DFT results

r2SCAN+rVV10 gives the etch step (*Ge)GeF3 → *GeF + GeF2(g) (GeF2 leaving; once the site has reacted with 2 HF) on Ge(100)-2×1 with the dangling bond of every dimer atom saturated by one H (1.28 nm² cell) a Ge-F distance at the transition state (a bond that the reaction forms) of 2.33 Å, a scissile Ge–F bond length in the transition structure of 1.90 Å and a TS bond distance of the Ge–Ge bond cleaved in the reaction of 2.75 Å.